{"formula": "Cu2FeGeSe4", "sg": "Fmm2", "case": "gallium-for-germanium substitution, substituted fraction x = 1/4", "xc": "HSE12s", "total spin moment ms of the cell [Bohr magnetons]": 0.039, "maximum site-projected spin moment [Bohr magnetons]": 3.548}
{"formula": "WCrB2", "sg": "I4_1md", "case": "(1 0 0) face, 4.5 Å slab", "xc": "DFT-r2SCAN", "remark": "doubtful", "electronic density of states near the Fermi level (within about 0.2 eV) [states/eV per atom]": 0.523, "near-EF spin polarization [%]": 4.26, "maximum site-projected spin moment [Bohr magnetons]": 1.933}
{"formula": "CsAuF6", "sg": "R-3", "case": "(11-20) surface, 4.0 Å film", "xc": "DFT-r2SCAN", "average nearest-neighbour interatomic distance [Å]": 2.056, "vertical distance between the film's topmost and bottommost nuclei [Å]": 2.960, "min. internuclear distance [Å]": 1.910}
{"formula": "Pd2GeO6", "sg": "C2/m", "case": "sheet, number of layers: 1", "xc": "DFT-PBEsol", "harmonic average of the effective mass of holes over crystal directions [m_0]": 2.732}
{"formula": "CaYPt4In2", "sg": "P-6m2", "xc": "PET-OMat-S (machine-learned potential)", "bulk modulus K [GPa]": 95}
{"formula": "MgSiPAs", "sg": "Cc", "case": "(0 1 0) face, 4.1 Å slab", "xc": "SCAN", "ionization energy [eV]": 5.74}
{"formula": "MnFeAs", "sg": "P-62m", "case": "(10-10) face, 21.4 Å slab", "xc": "HISS", "remark": "doubtful: it includes the strain energy of another functional's geometry", "surface formation energy [J/m²]": 0.42}
{"formula": "LaPt4Zn6", "sg": "P-6m2", "case": "neutral vacancy on the platinum sublattice (10-fold site), simulation box of 33 atoms", "xc": "N12", "electronic density of states near the Fermi level (within about 0.4 eV) [states/eV per atom]": 0.391}